| compound | system | theory | remark | C_Q(⁷¹Ga) [MHz] |
|---|---|---|---|---|
| a-InGaZnO4 at a low density of 4.75 g/cm³ | Ga atom (bonded to 4 O; 3.61 Å from the defect) at an O vacancy (charge 0; the missing O was bonded to 1 In and 2 Zn; nearest metals In at 2.0 Å, Zn at 2.2 Å, Zn at 2.6 Å, Ga at 3.1 Å and Ga at 3.3 Å) | HSE06 on r2SCAN geometries | such values missed their lab check; a learned potential made the glass; includes a lasting rearrangement of the glass | 20.0 |